Relaxed structures from a DFT study of interstitial Pd in GaAl7N8 (Cm)

They can include metastable forms and reference structures, such as a clean host or a free molecule. Learned potentials proposed many of the starting structures, and made any amorphous part.

A periodic cell (Al56Ga8N64Pd, charge +1, atomic moments summing to 0.9 μB), relaxed in r2SCAN with forces of up to 0.12 eV/Å left:
129
Lattice="-10.0192 -6.2314 0.0014 10.0192 -6.2314 -0.0014 -0.0004 -6.2314 10.7936" pbc="T T T"
N 3.011 -9.321 0.002
Al 5.014 -6.253 0
N -1.86 -6.232 0.005
N 3.08 -6.238 0.011
N 8.07 -6.233 -0.001
N -1.894 -3.125 0.01
Al 0.03 -3.085 0.01
Ga 0.023 -0.027 0.005
Pd -3.372 -7.961 0.101
Al -2.478 -10.9 0.902
Al 2.488 -10.89 0.925
Al -7.35 -7.756 0.908
Al 2.506 -7.777 0.922
N 5.619 -7.764 0.925
Al 7.525 -7.796 0.906
N -5.178 -7.725 0.931
N -4.402 -4.71 0.902
Al -2.503 -4.678 0.913
Al 2.48 -4.687 0.936
N 5.63 -4.721 0.912
N 0.671 -1.584 0.924
N 0.617 -10.888 0.951
N 0.508 -7.819 0.965
N 0.605 -4.628 0.953
Al -1.426 -7.789 1.076
Al -4.985 -10.892 2.703
N -1.897 -10.882 2.698
Al 0.001 -10.905 2.718
N 3.135 -10.925 2.699
Al -9.987 -7.789 2.69
N 3.086 -7.783 2.71
Al 5.014 -7.789 2.702
N 8.133 -7.793 2.693
Al -4.988 -4.695 2.693
N -1.904 -4.687 2.705
Al -0.01 -4.671 2.726
N 3.134 -4.659 2.701
N -6.998 -7.784 2.796
Al -5.106 -7.781 2.762
N -1.698 -7.795 2.863
Al 0.202 -7.793 2.922
N -4.357 -6.252 3.549
Al -2.475 -12.463 3.59
N 0.572 -12.453 3.604
Al 2.465 -12.452 3.616
Al -7.532 -9.351 3.62
N 0.703 -9.404 3.615
Al 2.585 -9.38 3.624
N 5.602 -9.352 3.589
N -4.394 -9.326 3.584
Al -2.493 -9.339 3.611
Al 7.514 -9.344 3.587
Al -2.467 -6.242 3.617
N 0.666 -6.178 3.649
Al 2.555 -6.197 3.621
N 5.639 -6.23 3.554
N 0.603 -3.125 3.566
Ga -4.992 -12.462 5.401
N -1.902 -12.461 5.395
Al 0.001 -12.464 5.395
N 3.064 -12.452 5.398
N -6.9 -9.35 5.399
N -1.944 -9.355 5.412
Ga 0.004 -9.365 5.428
Al -4.995 -9.343 5.389
N 3.135 -9.348 5.417
Al 5.035 -9.349 5.401
N 8.06 -9.349 5.39
Ga 10.012 -9.343 5.393
Ga -5.004 -6.233 5.386
N -1.885 -6.23 5.413
Al 0.017 -6.216 5.428
N 3.079 -6.229 5.412
Al -2.496 -14.015 6.288
N 0.63 -13.986 6.302
Al 2.524 -14.021 6.288
Al -7.5 -10.893 6.298
N -4.383 -10.864 6.306
Al -2.499 -10.912 6.304
N 0.625 -10.949 6.326
Al 2.519 -10.904 6.303
N 5.637 -10.881 6.31
Al 7.523 -10.912 6.292
N -4.387 -7.82 6.31
Al -2.497 -7.788 6.305
N 0.623 -7.758 6.319
Al 2.519 -7.792 6.301
N 5.635 -7.822 6.321
N 0.627 -4.693 6.319
N -1.87 -14.018 8.074
Al 0.025 -14.023 8.066
N 3.135 -14.018 8.082
N -6.898 -10.896 8.078
Al -5.006 -10.891 8.072
N -1.902 -10.922 8.104
Al -0.009 -10.904 8.079
N 3.12 -10.897 8.09
Al 5.014 -10.921 8.074
N 8.126 -10.917 8.083
Al -4.988 -7.791 8.086
N -1.912 -7.792 8.1
Al -0.019 -7.789 8.089
N 3.097 -7.791 8.101
Al 4.994 -7.786 8.087
Al 0.003 -4.679 8.075
Al -2.455 -15.59 8.941
N 0.646 -15.58 8.942
N 0.665 -12.464 8.914
N 5.627 -9.363 8.939
N 0.588 -6.23 8.936
Al 2.54 -15.575 8.957
Al -2.514 -12.476 8.976
Al 2.561 -12.461 8.97
N 5.599 -12.465 8.996
Al 7.512 -12.467 8.992
Al -7.549 -12.442 8.952
N -4.434 -12.444 8.973
Al -2.486 -9.354 9.002
N 0.556 -9.352 8.978
Al 2.446 -9.352 8.952
N -4.39 -9.347 8.959
Al 0.158 -15.678 10.714
N -7.039 -12.358 10.726
Al -5.172 -12.366 10.739
Ga 0.121 -12.348 10.707
Ga 4.806 -9.501 10.746
N 2.917 -9.413 10.748
N -1.733 -15.619 10.752
Ga 4.997 -15.569 10.788

A periodic cell (Al56Ga8N64Pd, charge +3, atomic moments summing to 0.8 μB), relaxed in r2SCAN:
129
Lattice="-10.0192 -6.2314 0.0014 10.0192 -6.2314 -0.0014 -0.0004 -6.2314 10.7936" pbc="T T T"
N -1.933 -9.347 0.002
Al -0.016 -9.347 0.005
N 3.018 -9.348 0.002
N -6.955 -6.232 0.003
N 3.066 -6.233 0.001
Al 7.338 -7.719 0.845
Al -2.682 -4.744 0.843
Al -2.536 -10.888 0.9
N 0.589 -10.887 0.93
Al 2.487 -10.895 0.914
N -4.458 -7.765 0.92
Al -2.535 -7.806 0.9
N 0.589 -7.809 0.93
Al 2.487 -7.8 0.914
N 5.506 -7.728 0.933
N -4.515 -4.734 0.933
N 5.561 -4.697 0.918
Al -7.405 -7.721 0.982
Al 2.617 -4.744 0.981
N 0.634 -4.645 0.969
N 0.626 -1.592 0.967
Pd -0.765 -3.118 1.509
N 8.162 -7.841 2.644
N -1.854 -4.618 2.64
Al -4.984 -10.914 2.73
N -1.914 -10.906 2.689
Al -0.011 -10.877 2.706
N 3.087 -10.899 2.71
Al 4.966 -10.902 2.713
Al -4.984 -7.78 2.729
N -1.913 -7.788 2.689
Al -0.01 -7.818 2.706
N 3.087 -7.796 2.71
Al 4.966 -7.792 2.714
N -6.898 -7.773 2.752
N 3.122 -4.69 2.751
Al 0.14 -13.911 2.874
Al 0.146 -4.784 2.873
Al -2.486 -12.44 3.601
Al 2.53 -12.423 3.637
N -4.419 -9.347 3.608
Al -2.514 -9.347 3.602
N 0.607 -9.348 3.569
Al 2.496 -9.347 3.612
N 5.588 -9.347 3.594
Al -2.484 -6.254 3.599
Al 2.532 -6.272 3.637
N 5.653 -6.256 3.555
N -4.365 -6.207 3.555
N 0.677 -3.116 3.621
N 0.628 -12.382 3.662
Al -7.433 -9.347 3.656
Al 7.45 -9.345 3.651
N 0.629 -6.314 3.663
Ga -4.996 -12.465 5.409
N -1.891 -12.472 5.383
N 3.075 -12.468 5.41
Al 0.007 -12.441 5.448
N -6.895 -9.347 5.437
Al -4.99 -9.347 5.422
N -1.955 -9.347 5.393
Ga -0.002 -9.347 5.409
N 3.104 -9.347 5.404
Al 5.005 -9.347 5.407
N 8.077 -9.347 5.395
Al 0.008 -6.253 5.448
Ga -4.996 -6.228 5.408
N -1.891 -6.221 5.381
N 3.076 -6.226 5.41
Ga 0.002 -15.579 5.467
Al -2.496 -14.016 6.306
N 0.618 -13.977 6.339
Al 2.516 -14.02 6.322
Al -7.503 -10.905 6.324
N -4.388 -10.879 6.326
Al -2.501 -10.907 6.297
N 0.625 -10.929 6.333
Al 2.514 -10.911 6.29
N 5.641 -10.867 6.308
Al 7.523 -10.909 6.304
N -4.387 -7.814 6.325
Al -2.501 -7.786 6.296
N 0.625 -7.765 6.333
Al 2.514 -7.782 6.29
N 5.641 -7.826 6.308
N 0.618 -4.717 6.339
Al -0.007 -17.139 8.115
Al -4.98 -13.998 8.078
N -1.909 -14.016 8.099
Al -0.007 -14.019 8.115
N 3.096 -14.024 8.112
Al 4.992 -14.02 8.093
N -6.923 -10.903 8.114
Al -5.028 -10.905 8.095
N -1.893 -10.907 8.091
Al -0.005 -10.911 8.089
N 3.149 -10.94 8.069
Al 5.038 -10.927 8.077
N 8.11 -10.91 8.098
N -1.893 -7.787 8.09
Al -0.005 -7.784 8.089
N 3.15 -7.755 8.07
Al 2.62 -9.347 8.809
N -4.422 -9.347 8.943
Al -2.527 -9.346 8.935
N 0.695 -9.348 8.882
Al -2.501 -15.579 8.989
N 0.572 -15.579 9.006
Al 2.478 -15.579 8.995
Al -7.517 -12.459 8.986
N -4.424 -12.454 9
Al -2.525 -12.458 8.973
Al 2.503 -12.467 8.985
N 5.595 -12.471 8.998
Al 7.494 -12.467 8.971
N 0.608 -12.448 8.977
N 5.597 -9.347 8.952
N 0.607 -6.247 8.977
Al 0.919 -9.35 10.645
Ga 4.969 -15.578 10.776
Al -5.055 -12.471 10.773
N -1.995 -12.472 10.789
Ga -0.055 -12.485 10.782
Al 4.966 -12.455 10.772
N 8.024 -12.454 10.788
Ga 9.963 -12.442 10.781
N -2.297 -9.346 10.782
N 2.881 -9.348 10.774
Ga 5.006 -9.347 10.773

A periodic cell (Al56Ga8N64Pd, charge +2, atomic moments summing to 1.7 μB), relaxed in r2SCAN:
129
Lattice="-10.0192 -6.2314 0.0014 10.0192 -6.2314 -0.0014 -0.0004 -6.2314 10.7936" pbc="T T T"
N 3.054 -9.353 0.003
N -1.909 -9.343 0.007
Al -0.004 -9.348 0.006
N -6.912 -6.234 0.008
Al -5.012 -6.234 0.006
N -1.962 -6.236 0
N 3.109 -6.241 0.011
N -1.896 -3.125 0.003
Al 0.01 -3.122 0
N 5.663 -7.75 0.84
Al -2.516 -10.897 0.897
N 0.609 -10.874 0.922
Al 2.498 -10.918 0.898
Al -7.511 -7.791 0.904
N -4.412 -7.758 0.924
Al -2.522 -7.793 0.902
N 0.608 -7.82 0.926
Al 2.49 -7.796 0.88
Al 7.555 -7.786 0.865
N -4.4 -4.704 0.928
Al -2.506 -4.68 0.892
Al 2.506 -4.678 0.897
N 5.611 -4.706 0.916
N 0.619 -4.646 0.92
N 0.617 -1.593 0.916
Al 5.092 -7.752 2.55
Al -5.022 -10.879 2.685
N -1.933 -10.901 2.688
Al -0.049 -10.918 2.675
N 3.096 -10.913 2.7
Al -9.993 -7.775 2.686
N -6.926 -7.791 2.708
Al -5.022 -7.787 2.701
N -1.937 -7.785 2.692
Al -0.053 -7.784 2.68
N 3.115 -7.809 2.705
N 8.142 -7.766 2.674
Al -5.03 -4.692 2.694
N -1.885 -4.694 2.683
Al 0.009 -4.689 2.683
N 3.097 -4.674 2.703
N 0.506 -9.352 3.518
Al 2.347 -9.422 3.54
N 5.695 -9.354 3.539
Al 7.628 -9.343 3.48
N 5.64 -6.22 3.549
N 0.584 -12.453 3.593
Al 2.488 -12.469 3.597
Al -2.47 -12.449 3.583
Al -7.517 -9.345 3.601
N -4.433 -9.344 3.605
Al -2.521 -9.342 3.593
N -4.407 -6.225 3.568
Al -2.514 -6.239 3.589
N 0.581 -6.243 3.593
Al 2.458 -6.207 3.572
N 0.58 -3.12 3.569
Pd 4.21 -8.134 4.714
N 3.036 -12.47 5.403
Ga 4.987 -12.469 5.398
N -1.9 -12.429 5.385
Al 0.006 -12.449 5.387
Ga -4.92 -12.28 5.435
N -6.935 -9.356 5.404
Ga -0.001 -9.35 5.398
N 2.668 -9.36 5.403
N 7.916 -9.366 5.404
Al -5.021 -9.303 5.398
N -1.961 -9.341 5.388
N -1.898 -6.267 5.377
Al -0.018 -6.243 5.383
N 3.037 -6.247 5.41
Ga -0.008 -3.124 5.402
Al 5.944 -9.449 5.454
N 0.568 -13.997 6.316
Al 2.489 -14.03 6.31
N 0.569 -10.954 6.34
Al -7.534 -10.89 6.325
Al -2.466 -10.868 6.321
Al 2.463 -10.941 6.334
N -4.404 -7.809 6.323
Al -2.509 -7.806 6.308
N 0.577 -4.71 6.318
Al -2.388 -13.921 6.358
Al 7.625 -11.053 6.393
N 5.722 -10.968 6.375
N -4.367 -10.786 6.364
Al 2.342 -7.787 6.404
N 5.712 -7.773 6.356
N 0.505 -7.732 6.356
N -1.877 -14.011 8.128
Al 0.022 -14.017 8.126
N 3.1 -14.027 8.096
Al 5.006 -14.017 8.098
Al -9.992 -10.913 8.135
N -6.918 -10.908 8.101
Al -5.018 -10.892 8.128
N -1.907 -10.909 8.113
Al -0.011 -10.909 8.118
N 3.116 -10.905 8.099
Al 5.007 -10.904 8.107
N 8.159 -10.919 8.145
N -1.934 -7.786 8.113
Al -0.048 -7.787 8.135
N 3.105 -7.799 8.105
Al 4.998 -7.795 8.117
N 5.64 -9.347 8.948
Al -2.483 -15.579 9.008
N 0.601 -15.578 9.004
Al 2.498 -15.578 8.996
Al -7.498 -12.469 9.012
N -4.426 -12.463 8.995
Al -2.521 -12.456 9.006
N 0.632 -12.459 8.965
Al 2.523 -12.465 8.999
N 5.596 -12.457 8.989
Al 7.493 -12.469 9.011
Al -2.504 -9.35 9.004
Al 2.486 -9.358 8.996
N -4.396 -9.343 8.96
N 0.585 -9.347 8.994
N 0.633 -6.243 8.965
Ga -10.017 -12.46 10.794
Ga -0.009 -12.463 10.791
N 8.072 -12.452 10.79
Al 5.008 -12.447 10.766
Ga -5.018 -9.361 10.778
N 3.05 -9.352 10.789
Ga 4.999 -9.343 10.785

A periodic cell (Al28Ga4N32Pd, charge +2, atomic moments summing to 1.7 μB), relaxed in r2SCAN with forces of up to 0.12 eV/Å left:
65
Lattice="-5.0094 -6.2314 -5.3961 5.0094 -6.2314 5.3961 -5.0098 -6.2314 5.3975" pbc="T T T"
Al -5.213 -7.779 -2.786
Al -7.505 -9.363 -1.813
N -4.903 -9.356 -1.831
N -4.429 -6.275 -1.817
Al -2.429 -6.114 -1.836
Al -2.49 -3.099 -1.792
Pd -3.318 -8.185 -1.106
N -6.917 -12.466 0.04
N -7.14 -9.352 0.036
N -1.946 -6.246 0.005
Ga 0.008 -6.226 0.019
N -1.897 -3.12 0.002
Al 0.007 -3.131 0.013
Ga -5.215 -9.438 0.081
N -1.804 -9.361 0.069
Al -7.552 -10.943 0.931
N -4.405 -10.94 0.93
Al -2.51 -10.921 0.915
N -4.402 -7.789 0.932
Al -2.503 -4.667 0.882
N 0.61 -4.65 0.945
N 0.592 -1.601 0.935
N 0.598 -10.928 0.955
N 0.605 -7.787 0.971
Al -2.417 -7.769 1.063
N -6.816 -13.989 2.68
N -2.072 -13.997 2.67
Al -4.874 -13.935 2.654
N -6.882 -10.854 2.686
Al -4.989 -10.884 2.713
N -1.908 -10.902 2.714
Al -0.022 -10.907 2.712
Al -5.021 -7.828 2.739
N -1.99 -4.713 2.693
Al -0.061 -4.72 2.687
N -1.86 -7.808 2.795
Al 0.028 -7.795 2.755
Al -6.558 -15.691 3.552
N -4.563 -15.61 3.589
N -4.398 -12.426 3.588
Al -2.522 -12.434 3.613
N -4.407 -9.358 3.617
Al -2.514 -9.366 3.635
N 0.63 -9.373 3.567
N -4.355 -6.303 3.584
N 0.596 -6.218 3.605
Al 2.497 -6.228 3.594
Al -2.484 -6.26 3.651
N -1.916 -12.474 5.398
Al -0.034 -12.462 5.403
N -1.967 -9.366 5.428
Ga -0.026 -9.361 5.39
Ga 4.986 -6.255 5.394
Al -0.007 -6.229 5.393
N 3.046 -6.226 5.386
Al -4.861 -15.581 5.513
Al 2.469 -7.791 6.244
Al -2.528 -13.989 6.339
N 0.636 -10.956 6.262
Al -2.509 -10.92 6.318
Al -2.523 -7.805 6.307
N 0.598 -7.764 6.271
Al 0.136 -11.06 8.024
N -1.899 -14.017 8.11
N -1.783 -11.002 8.054

A periodic cell (Al56Ga8N64Pd, charge +4), relaxed in r2SCAN:
129
Lattice="-10.0192 -6.2314 0.0014 10.0192 -6.2314 -0.0014 -0.0004 -6.2314 10.7936" pbc="T T T"
N 3.019 -9.335 0.005
N 8.077 -6.253 0.014
N -6.967 -6.228 0.01
N 3.076 -3.144 0.007
Al -1.566 -10.786 0.818
Al 7.638 -8.007 0.802
N 0.427 -10.851 0.906
Al 2.478 -10.902 0.902
Al -7.484 -7.819 0.92
N -4.411 -7.758 0.927
Al -2.516 -7.78 0.909
N 0.617 -7.777 0.949
Al 2.479 -7.768 0.921
N 5.669 -7.679 0.934
N -4.423 -4.689 0.926
Al -2.519 -4.726 0.907
N 0.608 -4.654 0.935
Al 2.486 -4.693 0.913
N 0.613 -1.639 0.931
N 5.34 -4.781 0.967
Pd 6.781 -6.035 1.698
N -1.893 -10.928 2.711
N 3.041 -10.903 2.691
Al 4.969 -10.913 2.703
Al -9.99 -7.792 2.709
N -6.931 -7.793 2.711
Al -5.03 -7.774 2.708
N -1.925 -7.799 2.697
Al -0.031 -7.776 2.712
N 3.09 -7.773 2.706
Al 4.942 -7.831 2.739
N 8.083 -7.737 2.666
N -1.924 -4.658 2.692
Al -0.019 -4.675 2.705
N 3.007 -4.671 2.737
Al 0.123 -10.913 2.805
Al -5.181 -10.822 2.783
N 5.684 -6.198 3.499
N 0.582 -12.485 3.627
Al 2.509 -12.477 3.615
Al 7.464 -9.379 3.608
Al -7.559 -9.33 3.626
N -4.445 -9.337 3.604
Al -2.562 -9.307 3.606
N 0.604 -9.329 3.574
Al 2.505 -9.333 3.618
N 5.573 -9.348 3.591
N -4.412 -6.221 3.555
Al -2.511 -6.225 3.602
N 0.553 -6.232 3.607
Al 2.434 -6.233 3.612
N 0.568 -3.106 3.567
Al -2.361 -12.489 3.84
N 3.046 -12.457 5.401
Ga 5 -12.454 5.4
N -1.965 -9.353 5.385
N -6.923 -9.347 5.399
Al -5.025 -9.327 5.412
Ga -0.012 -9.335 5.421
N 3.104 -9.339 5.397
Al 5.001 -9.35 5.407
N 8.046 -9.332 5.386
Ga 10.001 -9.347 5.41
N -1.922 -6.227 5.398
Al -0.022 -6.228 5.403
N 3.061 -6.23 5.385
N -1.845 -12.465 5.532
Al 0.064 -12.465 5.464
Ga -5.041 -12.447 5.486
N 0.629 -14.003 6.325
Al 2.516 -14.025 6.306
Al -7.524 -10.892 6.3
N -4.386 -10.86 6.315
Al -2.494 -10.883 6.341
N 0.626 -10.917 6.328
Al 2.515 -10.891 6.309
N 5.622 -10.864 6.318
Al 7.51 -10.907 6.3
N -4.395 -7.815 6.315
Al -2.509 -7.778 6.299
Al 2.501 -7.797 6.307
N 5.63 -7.811 6.306
N 0.611 -7.746 6.317
N 0.608 -4.708 6.313
Al -2.499 -14.04 6.351
Al -5.005 -14.023 8.105
N -1.898 -14.023 8.111
Al -0.003 -14.009 8.078
N 3.12 -14.014 8.093
Al -10.015 -10.897 8.081
N -6.899 -10.901 8.091
Al -5.008 -10.906 8.099
N -1.899 -10.911 8.104
Al 0.001 -10.901 8.098
N 3.113 -10.905 8.099
Al 5.001 -10.895 8.082
N 8.126 -10.907 8.104
Al -5.015 -7.781 8.074
N -1.903 -7.782 8.11
Al 0.002 -7.8 8.082
N 3.122 -7.798 8.095
N 0.631 -15.568 8.948
Al 2.519 -15.568 8.95
Al 7.475 -12.451 8.947
N 0.63 -6.231 8.931
Al -2.483 -15.574 8.977
Al -7.474 -12.466 8.966
N -4.428 -12.46 8.999
Al -2.515 -12.467 8.993
N 0.596 -12.462 8.951
Al 2.476 -12.462 8.957
N 5.594 -12.458 8.981
Al -2.488 -9.366 8.957
Al 2.512 -9.355 8.98
N 5.649 -9.354 8.959
N -4.389 -9.331 8.962
N 0.609 -9.343 8.989
N -1.814 -15.484 10.741
Al 0.106 -15.409 10.693
Al 4.854 -12.48 10.674
N -1.861 -9.466 10.737
Ga -5.055 -9.405 10.746
Ga 0.16 -6.342 10.737
Ga -4.98 -15.561 10.775
Al -5.028 -12.467 10.79
N -1.97 -12.479 10.792
N 3.024 -12.483 10.768
Ga -0.021 -12.441 10.785
Al 0.046 -9.41 10.767

A periodic cell (Al28Ga4N32Pd, charge +4), relaxed in r2SCAN with forces of up to 0.16 eV/Å left:
65
Lattice="-5.0094 -6.2314 -5.3961 5.0094 -6.2314 5.3961 -5.0098 -6.2314 5.3975" pbc="T T T"
Al -5.077 -7.795 -2.634
N -4.421 -9.354 -1.815
Al -2.537 -9.334 -1.778
N -4.447 -6.227 -1.779
Al -2.55 -6.227 -1.791
Al -2.494 -3.118 -1.81
Ga -0.069 -12.465 0.025
N -2.17 -12.44 0.015
N -6.982 -9.372 -0.018
Ga -5.044 -9.346 0.004
N -1.879 -9.304 0.009
Al -5.028 -6.29 0.008
N -1.951 -6.237 -0.001
N -1.97 -3.157 -0.005
Al -0.067 -3.142 0.006
Al -4.144 -12.324 0.079
N 0.649 -7.814 0.777
Al -7.527 -10.896 0.911
N 0.567 -10.878 0.919
N -4.401 -7.779 0.949
Al -2.527 -7.77 0.86
Al -2.485 -4.721 0.921
N 0.59 -4.643 0.927
N -4.333 -10.821 0.995
Al -2.427 -10.758 0.991
N 0.429 -1.604 0.955
Al 0.099 -7.802 2.459
N -6.978 -14.014 2.714
Al -5.095 -14.005 2.714
N -1.961 -14.025 2.726
N -6.964 -10.91 2.697
Al -5.061 -10.899 2.709
N -1.897 -10.885 2.749
Al -0.025 -10.926 2.717
Al -5.065 -7.821 2.693
N -1.944 -4.674 2.709
Al -0.064 -4.637 2.709
N -1.895 -7.761 2.778
N -4.46 -15.582 3.539
N -4.419 -12.453 3.511
Al 2.589 -6.252 3.506
Al -2.704 -6.148 3.542
Al -2.561 -15.582 3.591
Al -2.532 -12.458 3.596
Al -2.62 -9.394 3.584
N -4.479 -9.348 3.624
N 0.56 -9.285 3.586
N 0.561 -6.26 3.59
N -4.563 -6.241 3.573
Pd -0.778 -7.617 4.606
Al -5 -15.581 5.331
Ga -5.026 -12.44 5.331
N -1.914 -12.44 5.392
N -1.947 -9.252 5.394
N -2.202 -6.314 5.361
Ga 0.124 -9.598 5.498
Al -2.486 -14.027 6.24
Al -2.544 -10.934 6.315
Al 2.589 -7.875 6.34
N 0.561 -7.784 6.285
N 0.634 -11.072 6.393
Al -2.725 -7.796 6.422
N -1.951 -14.046 8.059
N -1.962 -10.886 8.09
Al -0.074 -10.904 8.116

A periodic cell (Al28Ga4N32Pd, charge +4), relaxed in r2SCAN with forces of up to 0.28 eV/Å left:
65
Lattice="-5.0094 -6.2314 -5.3961 5.0094 -6.2314 5.3961 -5.0098 -6.2314 5.3975" pbc="T T T"
Al -4.952 -7.789 -2.629
Al -2.351 -3.313 -1.899
N -4.359 -9.361 -1.824
Al -2.473 -9.335 -1.81
Al -2.499 -6.265 -1.813
N -4.395 -6.195 -1.795
Al -7.481 -9.337 -1.736
N -7.05 -12.454 -0.004
Ga -5.022 -9.342 -0.007
N -1.897 -9.344 -0.021
N -1.947 -6.214 -0.023
N -1.926 -3.039 -0.029
Ga -9.874 -12.465 0.108
Al -5.185 -12.37 0.052
N -6.967 -9.331 0.056
Al -2.534 -7.786 0.841
Al -7.54 -10.885 0.901
N -4.409 -10.929 0.909
Al -2.535 -10.856 0.893
N 0.593 -10.833 0.931
N 0.579 -7.802 0.908
N -4.42 -7.75 0.893
Al -2.487 -4.68 0.893
N 0.589 -4.634 0.924
N 0.596 -1.606 0.96
N -6.857 -11.011 2.643
Al -0.186 -7.792 2.582
N -6.876 -14.019 2.676
Al -4.994 -13.979 2.735
Al -4.965 -10.945 2.684
N -1.893 -10.887 2.691
Al -0.011 -10.915 2.692
Al -4.89 -7.864 2.658
N -2.047 -7.794 2.669
N -1.913 -4.666 2.71
Al 0.026 -4.652 2.7
N -1.824 -14.009 2.842
N -4.579 -6.192 3.544
N -4.356 -15.514 3.587
N -4.342 -12.456 3.553
N -4.45 -9.378 3.602
Al -2.549 -9.364 3.584
N 0.67 -9.251 3.555
N 0.337 -6.309 3.635
Al -2.541 -6.219 3.574
Al -2.463 -12.429 3.653
Pd 1.766 -7.602 4.396
Al -5.014 -15.55 5.372
Ga -5.015 -12.448 5.375
N -1.901 -12.437 5.443
Al -0.003 -12.449 5.396
Ga -0.087 -9.399 5.406
Al -4.974 -9.338 5.402
N -1.987 -9.336 5.371
N 3.062 -6.249 5.395
N 0.664 -7.719 6.23
Al -2.554 -13.985 6.285
Al -2.525 -10.893 6.299
N 0.656 -10.911 6.269
Al -2.52 -7.803 6.314
Al 2.652 -7.791 6.544
N -1.792 -10.791 8.027
Al 0.117 -10.739 8.01
N -1.904 -14.022 8.128
Al -1.582 -12.314 8.92

A periodic cell (Al28Ga4N32Pd), relaxed in r2SCAN with forces of up to 0.37 eV/Å left:
65
Lattice="-5.0094 -6.2314 -5.3961 5.0094 -6.2314 5.3961 -5.0098 -6.2314 5.3975" pbc="T T T"
Al -4.784 -7.702 -2.751
Al -6.436 -9.471 -1.855
N -4.471 -9.378 -1.85
Al -2.217 -9.364 -1.796
N -4.371 -6.184 -1.765
Al -2.5 -6.18 -1.789
Al -2.467 -3.121 -1.79
N -1.924 -12.476 0.013
Ga -10 -12.439 -0.016
N -6.882 -12.442 -0.011
Al -4.971 -6.219 0.014
N -1.933 -6.238 -0.003
N -1.882 -3.127 0.014
N -6.756 -9.366 0.067
N -2.04 -9.355 0.123
Al -0.127 -9.376 0.083
Ga -4.788 -9.339 0.125
N 0.671 -4.655 0.827
N 0.652 -1.582 0.845
Al -7.479 -10.891 0.897
N 0.628 -10.871 0.944
Al -2.451 -4.679 0.934
N -4.363 -10.987 0.962
Al -2.496 -10.955 0.96
Al -2.483 -7.754 0.962
N 0.603 -7.825 0.975
N -4.351 -7.702 0.965
Al -5.15 -13.976 2.642
N -7.057 -13.936 2.647
N -1.653 -4.804 2.628
Al 0.273 -4.824 2.616
N -1.68 -13.983 2.655
N -6.89 -10.891 2.704
Al -5.002 -10.892 2.715
N -1.873 -10.919 2.734
Al 0.021 -10.898 2.726
Al -4.978 -7.777 2.725
N -1.878 -7.802 2.742
Al 0.011 -7.82 2.747
N -4.398 -12.447 3.54
N -5.246 -15.635 3.58
Al -2.451 -12.497 3.601
Al -2.49 -9.359 3.6
N 0.652 -9.363 3.583
N -4.39 -9.339 3.589
N 0.651 -6.311 3.643
Al 2.519 -6.305 3.621
N -4.352 -6.203 3.551
Al -2.443 -6.209 3.588
Pd -3.383 -14.893 3.98
Ga -5 -12.487 5.378
N -1.853 -12.474 5.399
Al -4.989 -9.35 5.38
Ga 0.037 -9.354 5.417
N -1.912 -9.348 5.396
Al 0.027 -6.241 5.406
Al -2.479 -10.926 6.24
Al -2.496 -7.771 6.237
Al -2.462 -14.034 6.304
N 0.628 -7.76 6.329
Al 2.542 -7.812 6.337
N 0.65 -10.936 6.353
N -2.047 -11.017 8.046
N -1.859 -14.044 8.109
Al -0.101 -10.965 8.069
